DFT results

PBEsol run on FeAsO4 (space group Pmn21), (100) surface, 8.7 Å film (remark: not the ground state) finished: ionization energy = 6.75 eV
LDA run on orthorhombic Tl2Cu2SnSe4 (space group Fmm2), (110)-oriented surface, 12.0 Å slab finished: ionization energy = 5.28 eV
PBEsol run on Rb2NaCrF6 (space group Fm-3m), (110) surface, 8.9 Å film finished: ionization energy = 4.37 eV
HSE06+D3(BJ) run on triclinic CuS2C2O6F6 (space group P-1), ultrathin sheet, 1-layer slab finished: ionization energy = 8.55 eV